Calculated properties

Pb₂Cd₃ZnSe₆ (space group No. 123), at 1 GPa | DFT-r2SCAN | average DOS within approximately ±0.4 eV of the Fermi level: 0.118 states/eV per atom
HgBi₂ (space group No. 69) | DFT-PBEsol | average DOS within approximately ±0.4 eV of the Fermi level: 0.419 states/eV per atom